Computed values

orthorhombic NaZnSiO₃(OH) (P2₁2₁2₁) by DFT-r2SCAN => phonon free energy at 50 K 104 meV atom⁻¹, phonon free energy at 100 K 103 meV atom⁻¹, phonon free energy at 200 K 94 meV atom⁻¹, phonon free energy at 298 K 79 meV atom⁻¹, phonon free energy at 600 K 1 meV atom⁻¹, phonon free energy at 1000 K -151 meV atom⁻¹
Fe₂AlB₂ MAB phase by DFT-r2SCAN => elastic compliance constant s11 at T = 0 K 2.51 1/TPa, elastic compliance constant s22 at T = 0 K 2.78 1/TPa, elastic compliance constant s33 at T = 0 K 2.85 1/TPa, elastic compliance constant s12 at T = 0 K -0.58 1/TPa, elastic compliance constant s13 at T = 0 K -0.60 1/TPa, elastic compliance constant s23 at T = 0 K -0.63 1/TPa
tetragonal Ba₄In₂Te₂Se₅ (P4/mbm) by r2SCAN+rVV10 => phonon free energy at 50 K 18 meV atom⁻¹, phonon free energy at 100 K 10 meV atom⁻¹, phonon free energy at 200 K -19 meV atom⁻¹, phonon free energy at 298 K -61 meV atom⁻¹, phonon free energy at 600 K -233 meV atom⁻¹, phonon free energy at 1000 K -520 meV atom⁻¹
monoclinic Ag₂SiF₆ (C2/m), electrons as charge carriers by r2SCAN+SOC => Seebeck coefficient at 600 K and a carrier concentration of 1e+18 cm⁻³ -509 uV/K, Seebeck coefficient at 600 K and a carrier concentration of 1e+19 cm⁻³ -313 uV/K, Seebeck coefficient at 600 K and a carrier concentration of 1e+20 cm⁻³ -135 uV/K
orthorhombic La₄Ga₆O₁₅ (Ima2), at a temperature of 300 K by DFT-r2SCAN => grain-interior phonon thermal conductivity parallel to a at 100 nm grain size 1.1 W/m·K, single-grain lattice thermal conductivity κ_l (b axis, 100 nm grain) 1.3 W/m·K, lattice thermal conductivity along the c axis within a single 100 nm grain 0.99 W/m·K
ScSb3Te6 (R-3m) by r2SCAN+rVV10 => thermal pressure slope ∂P_th/∂T along a at 300 K 1.4 MPa/K, temperature derivative of thermal pressure in the b direction at 300 K 1.4 MPa/K, thermal pressure coefficient along the c axis at 300 K 0.96 MPa/K
monoclinic Ca₁₁Mn₂N₁₀ (Cm) by DFT-r2SCAN (remark: without LO-TO splitting) => highest phonon wavenumber at q = 0 (without LO–TO splitting) 863 cm-1
monoclinic Na₃BN₂ (P2₁/c) by DFT-r2SCAN => distance to the convex hull 0.0 meV atom⁻¹, atomisation energy per atom 3.81 eV atom⁻¹, ρ 2.19 g cm⁻³; vs measured: density 2.15 g/cm³ (monoclinic, X-ray density from lattice parameters)
tetragonal LaPd₂Al₂ (P4/nmm) by DFT-r2SCAN => superconducting energy gap 0.89 meV, relative width of the superconducting gap distribution 35 %, London penetration depth λ_L 65 nm, ξ 49 nm, electronic specific heat coefficient γ including electron-phonon enhancement 19 mJ/(K² mol of formula units), total density of states at E_F (spin up + spin down) 0.77 per eV per atom
tetragonal Al₂SiO (I-42d) by DFT-r2SCAN (remark: may be too low, without LO-TO splitting) => highest phonon frequency ω_max 508 cm-1
orthorhombic Cu₃NbTe₂Se₂ (Cmm2), at a temperature of 600 K by r2SCAN+rVV10 => κ_lat 2.5 W/m·K, lattice thermal conductivity κ_l in the absence of isotopic disorder 2.5 W/m·K, lattice thermal conductivity of a polycrystal with 100 nm grains 1.6 W/m·K, lattice thermal diffusivity (D_lat) 1.5 mm²/s, C_V per unit volume 1.71 MJ/(m³ K), mode-heat-capacity-weighted average anharmonic linewidth as a percentage of frequency 3.5
pseudobrookite-type Sc₂TiO₅, electrons as charge carriers by r2SCAN+SOC => maximum power factor divided by relaxation time at 300 K 19 ×10¹⁰ W/(m K² s), maximum power factor divided by relaxation time at 600 K 28 ×10¹⁰ W/(m K² s), maximum power factor divided by relaxation time at 900 K 27 ×10¹⁰ W/(m K² s)
LaGeS3 (P21/c), holes by r2SCAN+SOC => Seebeck coefficient at 600 K and a carrier concentration of 1e+18 cm⁻³ 614 uV/K, Seebeck coefficient at 600 K and a carrier concentration of 1e+19 cm⁻³ 416 uV/K, Seebeck coefficient at 600 K and a carrier concentration of 1e+20 cm⁻³ 226 uV/K, Seebeck coefficient at 600 K and a carrier concentration of 1e+21 cm⁻³ 81 uV/K
hexagonal K₃As (P6₃/mmc), hole-type charge carriers by r2SCAN+SOC (remark: The undoped crystal's own electrons and holes change the coefficient by 10 μV/K or more up to 10¹⁹ per cm³ at 600 K and up to 10²⁰ at 900 K, and the second set's often at heavier doping and lower temperature too. Those values, of which some even have their sign reversed, hang on the gap, and on giving electrons and holes the same relaxation time. r2SCAN usually makes a gap too narrow. HSE06 gives these bands a gap of 0.71 eV; The holes are so heavy that they may hop rather than move in bands, which the calculation assumes) => Seebeck coefficient at 900 K and a carrier concentration of 1e+18 cm⁻³ -236 uV/K, Seebeck coefficient at 900 K and a carrier concentration of 1e+19 cm⁻³ -228 uV/K, Seebeck coefficient at 900 K and a carrier concentration of 1e+20 cm⁻³ 296 uV/K, Seebeck coefficient at 900 K and a carrier concentration of 1e+21 cm⁻³ 276 uV/K
monoclinic Y₂SnSe₄ (C2/m), electrons as charge carriers by HSE06+SOC => Seebeck coefficient at 900 K and a carrier concentration of 1e+18 cm⁻³ -668 uV/K, Seebeck coefficient at 900 K and a carrier concentration of 1e+19 cm⁻³ -474 uV/K, Seebeck coefficient at 900 K and a carrier concentration of 1e+20 cm⁻³ -278 uV/K, Seebeck coefficient at 900 K and a carrier concentration of 1e+21 cm⁻³ -101 uV/K
orthorhombic Ba₂ScGaO₅ (Imma) by DFT-r2SCAN => formation enthalpy -3.03 eV atom⁻¹
Er3Al2 (P42/mnm) by DFT-r2SCAN => Er RMS displacement per axis at 0 K 0.037 Å, Al RMS displacement per axis at 0 K 0.055 Å
CaYBiSe4 (P2/m), electrons by HSE06+SOC => Seebeck coefficient at 300 K and a carrier concentration of 1e+18 cm⁻³ -483 uV/K, Seebeck coefficient at 300 K and a carrier concentration of 1e+19 cm⁻³ -289 uV/K, Seebeck coefficient at 300 K and a carrier concentration of 1e+20 cm⁻³ -117 uV/K, Seebeck coefficient at 300 K and a carrier concentration of 1e+21 cm⁻³ -31 uV/K
orthorhombic SrAl₂SiO₃N₂ (P2₁2₁2₁), at a temperature of 600 K by DFT-r2SCAN => lattice contribution to the thermal conductivity parallel to a 2.1 W/m·K, lattice thermal conductivity along [010] 2.3 W/m·K, lattice thermal conductivity along the c axis 1.8 W/m·K
Ba3SrTa2O9 (P-3m1), electrons by HSE06+SOC => Seebeck coefficient at 600 K and a carrier concentration of 1e+18 cm⁻³ -683 uV/K, Seebeck coefficient at 600 K and a carrier concentration of 1e+19 cm⁻³ -486 uV/K, Seebeck coefficient at 600 K and a carrier concentration of 1e+20 cm⁻³ -298 uV/K, Seebeck coefficient at 600 K and a carrier concentration of 1e+21 cm⁻³ -134 uV/K
hexagonal SrZnSn (P6₃/mmc) by PBEsol+SOC => electron–phonon coupling constant λ 0.21, share of the total EPC constant due to the three lowest-frequency phonon branches 33 %, SC transition temperature (Tc) 0.00 K, superconducting Tc from anisotropic theory 0.00 K, electronic specific heat coefficient γ including electron-phonon enhancement 1.7 mJ/(K² mol of formula units), total density of states at E_F (spin up + spin down) 0.20 per eV per atom
orthorhombic ReO₂ by DFT-r2SCAN (remark: may be too low, without LO-TO splitting) => highest phonon frequency ω_max 812 cm-1
monoclinic KYP₄O₁₂ (P2₁) by DFT-r2SCAN => 46 component of the elastic stiffness tensor in Voigt notation -3.9 GPa
51R-SiC (R3m), at a temperature of 300 K by DFT-r2SCAN => κ_lat 400 W/m·K, lattice thermal conductivity κ_l in the absence of isotopic disorder 440 W/m·K, lattice thermal conductivity of a polycrystal with 100 nm grains 86 W/m·K, lattice thermal diffusivity (D_lat) 190 mm²/s, C_V per unit volume 2.14 MJ/(m³ K), mode-heat-capacity-weighted average anharmonic linewidth as a percentage of frequency 0.13; vs measured: SiC (phase not stated): thermal conductivity 4.9 W/(cm K), or 490 W/(m K) (300 K)